First-principles data

r²SCAN+rVV10 run on Ni₂Co₃Si₅ (space group #123) finished: DOS near EF (about ±0.2 eV) = 0.366 states/eV per atom, spin polarization P close to the Fermi level = -42.13 %, largest on-site spin moment = 0.902 μ_B
r²SCAN run on SiGe (space group #187), under biaxial strain of +1.5% in the (101̄0) plane, other dimensions fixed finished: directionally averaged hole effective mass (harmonic mean) = 0.176 m_e, energy relative to the unstrained structure = 5.983 meV/atom, mean in-plane stress σ∥ (positive = tensile) = 3.032 GPa
HSE06 run on HfZrTiPtS8 (space group P2/m) finished: calculated direct gap Eg,dir = 1.206 eV, median energy of optical transitions = 4.220 eV
PET-OMat-S (machine-learned potential) run on SnCdSTe (space group #119) finished: lowest optical-branch frequency at the BZ center (negative for an imaginary mode) = -95.29 1/cm
r²SCAN run on WIrO₄ (space group #109), uniaxial strain ∥ [100]: +0.8% finished: DOS near EF (about ±0.4 eV) = 0.475 states/eV per atom, energy relative to the unstrained structure = 0.592 meV/atom, uniaxial stress σ (positive in tension) = 2.520 GPa
r²SCAN run on SnInMgSb (space group #99), uniaxial strain ∥ [001]: +0.75% finished: length of lattice vector a = 3.354 Å, unit-cell parameter c = 9.180 Å, density = 6.105 g/cm3, nearest-neighbor distance averaged over all atoms = 3.173 Å, min. Mg–1NN distance = 3.088 Å, longest center-to-vertex distance in the Mg coordination polyhedron = 3.354 Å
HISS run on MnLaSbO₆ (space group #149) finished: calculated bandgap energy = 4.87 eV
OFR2 run on BaSbAs (space group #11) (remark: doubtful: it includes the strain energy of another functional's geometry) finished: formation energy per atom = -0.88 eV per atom
SevenNet-l3i5 (machine-learned potential) run on SnMg₂O₄ (space group #122) finished: formation energy per atom = -2.13 eV per atom
r²SCAN run on Ga₆AuCa (space group #123), -1.5% isotropic strain within the (001) plane finished: volume = 19.4 Å^3/atom
LDA run on CaMn2C2 (space group Fddd), no spin (remark: doubtful: it includes the strain energy of another functional's geometry) finished: energy referenced to the solution from a ferromagnetic initial guess = 16.32 meV per Mn atom
r²SCAN run on PbNiY (space group #194) finished: volume = 21.3 Å^3/atom
r²SCAN run on BiLuO₂ (space group #166), uniaxial strain ∥ [0001]: -0.75% finished: length of lattice vector a = 3.442 Å, unit-cell parameter c = 20.56 Å, density = 9.825 g/cm3, nearest-neighbor distance averaged over all atoms = 2.280 Å, min. O–1NN distance = 2.248 Å, longest center-to-vertex distance in the O coordination polyhedron = 2.376 Å
PET-OMat-S (machine-learned potential) run on MnCrCaP₂ (space group #119) finished: C44 = 71.26 GPa, Poisson's ratio (Voigt–Reuss–Hill average) = 0.135, polycrystalline longitudinal sound velocity = 5.364 km/s, isotropic aggregate VS = 3.484 km/s, elastic Debye temperature θD = 453.4 K
r²SCAN run on Pd5Cu (space group P4/mmm) finished: volume = 14.4 Å^3/atom
r²SCAN run on BeCd6Te7 (space group R3) finished: formation energy per atom = -0.54 eV per atom
AM05 run on Cu3ZnAl2 (space group P4/mmm) (remark: doubtful: it includes the strain energy of another functional's geometry) finished: formation energy per atom = -0.18 eV per atom
r²SCAN run on VCr2GaO6 (space group R3) (remark: not the ground state) finished: largest on-site spin moment = 2.946 μ_B
MACE-MPA-0+D3(BJ) (machine-learned potential) run on AlCr₂LaO₆ (space group #146) (remark: not the ground state) finished: B0 = 195 GPa
r²SCAN run on Zn₃Pb₂S₅ (space group #160), under an applied pressure of 3 GPa finished: directionally averaged hole effective mass (harmonic mean) = 0.595 m_e
r²SCAN run on Ni₉Ru₂As (space group #123) finished: volume = 11.3 Å^3/atom
r²SCAN run on Al₂Mn₇O₆ (space group #12) finished: formation energy per atom = -1.40 eV per atom
r²SCAN run on V₂O₅ (space group #55), +1.5% shear deformation between [010] and [001] (remark: doubtful) finished: directionally averaged hole effective mass (harmonic mean) = 2.315 m_e
LDA run on InAl3P3Sb (space group Pmm2), +1% uniaxial strain along [001] (remark: doubtful) finished: directionally averaged hole effective mass (harmonic mean) = 0.238 m_e